First-principles data

1. In-Ga-Zn oxide (amorphous, 2:1:2 metal atomic ratio), Zn atom (neighbours O at 2.03, 2.03 and 2.05 Å; H at 1.54 Å; nearest metal Zn at 2.67 Å; 1.54 Å from the defect) at an O vacancy with one H 2.2 Å away (charge -1; as H on metal; the missing O was bonded to 1 In and 3 Zn; the metals nearest to the vacant site are Zn at 1.5 Å, In at 1.9 Å, Zn at 2.4 Å, Zn at 2.5 Å and Zn at 3.7 Å): r2SCAN ΔSCF (remark: not checked against measurements; a learned potential made the glass; metals trap two of the electrons, and in HSE06 such forms are almost never as stable as charge +1; without the cell's charged background, about 0.2 eV higher per unit of positive charge) core-level Zn 2p binding-energy shift (relative to its element's mean in the defect-free film) 0.16 eV